First-principles data

compound  system  method  remark  result
Si(111) covered by 1 ML Cl (one per top Si atom)  etch step F2(g) → F (on its neighbour Si) + F (on the site's own Si), with the surface's Si-Si and Si-Si (the named bond) parted, and Si-Cl formed (the first reaction of F2 near the Si-Si back bond of (*Si)2SiCl2; once the site has reacted with 1 Cl2), 1.15 nm² cell  rev-vdW-DF2//r2SCAN+rVV10  r2SCAN+rVV10 missed its lab check on barriers; a structure isn't fully relaxed; an adsorbed atom starts beneath the surface; another bond may react more easily; includes the strain of a crowded layer  activation barrier (from the adsorbed state) 0.41 eV; transition-state energy (relative to the separated reactants) 0.30 eV; reverse barrier 7.49 eV; overall barrier (largest rise from any state to a later one) 0.41 eV
hydroxylated α-cristobalite SiO$_{2}$(101) (single silanols, 4.9 OH/nm²)  reaction O-H* + SiH3(NEt2) → O-SiH3* + HNEt2 (first ligand exchange), 1.63 nm² cell  HSE06-D3(BJ)//r2SCAN+rVV10 with a CCSD(T) cluster correction  r2SCAN+rVV10 missed its lab check on barriers  activation barrier (from the adsorbed state) 0.29 eV; transition-state energy (relative to the separated reactants) -0.52 eV; reverse barrier (from the adsorbed products) 0.90 eV; overall barrier (largest rise from any state to a later one, desorption included) 0.69 eV
hydroxylated monoclinic HfO2(-111), with 2.3 terminal OH, 2.3 bridging OH and 2.3 H2O per nm²  reaction O-H* + ZnEt2 → O-ZnEt* + C2H6 (first ligand exchange), 1.31 nm² cell  RPBE//r2SCAN+rVV10  r2SCAN+rVV10 missed its lab check on barriers; other bonds change too  activation barrier (from the adsorbed state) 0.36 eV; transition-state energy (relative to the separated reactants) 1.38 eV; reverse barrier (from the adsorbed products) 1.35 eV; overall barrier (largest rise from any state to a later one, desorption included) 1.38 eV
β-Si$_{3}$N$_{4}$(0001) terminated with 6.0 NH$_{2}$ and 6.0 NH groups per nm²  reaction N-SiH3* + N2H4 → N-SiH2(NHNH2)* + H2 (co-reactant's ligand exchange; following N-H* + SiH3(NiPr2) → N-SiH3* + HNiPr2; the grafted Si is bonded to one NH of the surface), 1.50 nm² cell  HSE06-D3(BJ)//r2SCAN+rVV10 with a ωB97M-V cluster correction  r2SCAN+rVV10 missed its lab check on barriers; a higher saddle may lie on the way; the saddle covers only a later part of the step  activation barrier (from the adsorbed state) 1.54 eV; transition-state energy (relative to the separated reactants) 1.12 eV
bare α-Al2O3(0001)  ligand transfer O* + COF2 → O-COF* + F*, which hands F to a top Al atom (originally bonded to 3 O), 1.37 nm² cell  r2SCAN+rVV10  not checked against measurements; a barrierless path may exist; a higher saddle may lie on the way; the saddle covers only a later part of the step  activation barrier (from the adsorbed state) 0.26 eV; transition-state energy (relative to the separated reactants) -1.07 eV
Ge(111):H with one H bonded to each outermost Ge  reaction Ge-H* + Si2Cl6 → Ge-Si(SiCl3)Cl2* + HCl (ligand exchange on a hydrogen-ended surface; SiCl3 = trichlorosilyl), 1.25 nm² cell  rev-vdW-DF2//r2SCAN+rVV10  not checked against measurements  activation barrier (from the adsorbed state) 1.90 eV; transition-state energy (relative to the separated reactants) 1.58 eV; reverse barrier (from the adsorbed products) 1.47 eV; overall barrier (largest rise from any state to a later one, desorption included) 1.90 eV
AlN(0001) at 0.75 monolayer F coverage (per outermost Al atom)  etch step *AlF2 + *N + HF(g) + H2O(g) → *AlF2-F + *N-H + H2O(g) (HF splitting its H-F bond over AlF2 and N, with H2O as the proton's relay), 1.00 nm² cell  RPBE//r2SCAN+rVV10  not checked against measurements; a barrierless path may exist; a higher saddle may lie on the way; a lower path may exist; the polar slab has an unscreened field; the saddle covers only a later part of the step  activation barrier (from the adsorbed state) 2.62 eV; transition-state energy (relative to the separated reactants) -0.25 eV